TASK on r2SCAN geometries predicts that 4H-SiC (P63mc) with Mn on 2.78% of the Si sites (1.3×10²¹ cm⁻³) (periodic array of neutral dopants, site beside 4 C (quasi-cubic), at the undoped r2SCAN lattice, site symmetry 3m, no spin-orbit coupling) (remark: not checked against measurements; another form is close in energy, and other methods may prefer it) has a Mn character of the CBM of 20 % and a conduction band edge spin splitting (minority minus majority) of -0.176 eV.
TASK on r2SCAN geometries gives R3m-phase InGaZnO4 doped on the Ga site at Mn/(Mn + Ga) = 11.1 at.% (1.4×10²¹ Mn atoms/cm³) (Ga and Zn on separate crystal planes, periodically arranged neutral dopants, cell fixed to the undoped r2SCAN one, spin-orbit interaction omitted) (remark: not checked against measurements) a Mn character of the CBM of 1.1 % and a conduction band edge spin splitting (minority minus majority) of 0.035 eV.
r2SCAN meta-GGA predicts that hexagonal ZnO (P63mc) in which Mn substitutes for 1.39% of the Zn (dopant concentration 5.9×10²⁰ cm⁻³) (without spin-orbit coupling, periodic arrangement of neutral dopant atoms, undoped bulk r2SCAN cell dimensions) (remark: not checked against measurements) has a Mn character of the CBM of 0.6 % and a conduction band edge spin splitting (minority minus majority) of 0.019 eV.